Simulation summary

1. BaCa3Pd (I4mm), (100) surface, 5.7 Å film: PET-OMat-S (machine-learned potential) surface energy σ 0.36 J m-2
2. Al5P4Sb (I-4), (100) surface, 4.4 Å film: HISS+SOC electron affinity 4.85 eV
3. roquesite (InCuS2), Ga substituting for In, 10% Ga substitution: PBEsol calculated electronic gap between occupied and empty levels 0.064 eV
4. B2PAs(110) surface (#122), 9.8 Å thick layer: HISS VBM depth below vacuum 6.20 eV
5. BiNa3 (#165): HSE06 unit-cell parameter a 9.413 Å, lattice parameter c 9.637 Å, mass per unit volume 3.745 g cm⁻³, avg. NN distance r_NN 3.186 Å, shortest interatomic distance 3.149 Å; vs experiment: BiNa3 (P63/mmc): density = 3.7 g/cm³ (X-ray density)
6. Ga3N2P (P3m1), neutral Ga vacancy (next to 3 N), 24-atom cell: r²SCAN electronic density of states near the Fermi level (within about 0.4 eV) 0.291 states/eV per atom
7. DySe(001) surface (#225), 11.5 Å thick layer: r²SCAN surface energy σ 0.52 J m-2
8. CuLaCaTe3 (#11): HSE06 calculated minimum direct energy gap 1.139 eV
9. Ni3Te2Se4(110) surface (#12), 3.6 Å thick layer: r²SCAN surface energy σ 0.50 J m-2
10. ZnGePAs (#24), Sn substituting for Ge, 1 in every 8 substituted: LC-ωPBE calculated widest DOS gap near the Fermi level E_F 5.912 eV, calculated electronic gap between occupied and empty levels 5.912 eV
11. PdNi (P3m1), (11-20) surface, 7.9 Å film: HISS work function φ 4.49 eV
12. Bi2Ba4S (#12), neutral S monovacancy, vs. pure elements, 28 atoms/cell: PBEsol defect formation enthalpy ΔH_f 4.32 eV
13. Cd3Mg2Se2Te3(100) surface (#119), 8.9 Å thick layer: WC VBM depth below vacuum 5.66 eV
14. AsNbO4 (#7), Cl substituting for O (site 3 of 4), 1 in every 16 substituted: HISS calculated widest DOS gap near the Fermi level E_F 2.579 eV, calculated electronic gap between occupied and empty levels 2.579 eV, total spin magnetic moment of the cell 1 μB, highest spin moment of any atom 0.513 μB
15. Nb2TaTiC3(11-20) surface (#160), 7.8 Å thick layer: PBEsol surface energy σ 3.57 J m-2
16. BeAg2SnSe4 (I-4), (100) surface, 8.8 Å film: PET-OMat-S (machine-learned potential) surface energy σ 0.49 J m-2